| formula | system | method | remark | result |
|---|---|---|---|---|
| amorphous SiO2 with 4.1 OH/nm² | reaction O-H* + O-Ru(EtCp)* → (O)2Ru* + EtCpH (later ligand exchange; following O-H* + Ru(EtCp)(dmpd) → O-Ru(EtCp)* + Hdmpd; the grafted Ru is bonded to one O and one OH of the surface; dmpd = 2,4-dimethylpentadienyl), slab model with a 1.45 nm² lateral cell | r2SCAN+rVV10 | may be largely strain; one patch of a glass that a learned potential made | Ru-O bond length of the newly formed bond in the product 1.89 Å |
| amorphous MoO3 with an OH density of 4.1 nm⁻², as a model of native Mo oxide | reaction O-H* + Ru(EtCp)2 → O-Ru(EtCp)* + EtCpH (Ru(EtCp)2 = bis(ethylcyclopentadienyl)ruthenium), 1.46 nm² of surface per supercell | r2SCAN+rVV10 | one patch of a glass that a learned potential made | length of the new Ru-O bond in the product 1.94 Å |
| amorphous WO3 with 4.1 OH per nm² (a model of tungsten's native oxide) | reaction RuCpEt(CO)2 → Ru(C5H5)Et(CO)* + CO (RuCpEt(CO)2 = dicarbonyl(cyclopentadienyl)(ethyl)ruthenium), 1.46 nm² cell | r2SCAN+rVV10 | may be too low, as electrons probably enter the slab's coarsely sampled conduction band; one patch of a glass that a learned potential made | length of the new Ru-O bond in the product 1.99 Å |
| hydroxylated α-Al2O3(0001), with 15.3 bridging OH per nm² | reaction O-H* + Ru(EtCp)(dmpd) → O-Ru(EtCp)* + Hdmpd (first ligand exchange; dmpd = 2,4-dimethylpentadienyl), 1.37 nm² cell | r2SCAN+rVV10 | - | Ru-O bond length of the newly formed bond in the product 2.08 Å |